DFT results

Within r2SCAN+rVV10 with HSE06 band edges, 1L Bi2Te3/Ti(10-10) (remark: the sheet didn't stay whole; this method failed a lab check: a barrier's change between two contacts, against spectra) is found to have a Schottky barrier Φ_n of -0.718 eV and a Schottky barrier Φ_p of 1.156 eV.

Within r²SCAN, Ga2InZr5 (#140) is found to have a Curie temperature T_C of 216 K, a T_MF of 357 K and a T_CW of 355 K.

Cu6InO8 (Fm-3m) was studied in HSE06, where its computed energy band gap equals 0.71 eV.

ordered Zr0.5Ti0.5O2 (#1) was studied in r²SCAN, where its Fröhlich electron-phonon coupling parameter for holes equals 3.58, its polaron binding energy E_p (holes) equals 321 meV and its hole polaron effective mass equals 11 m₀.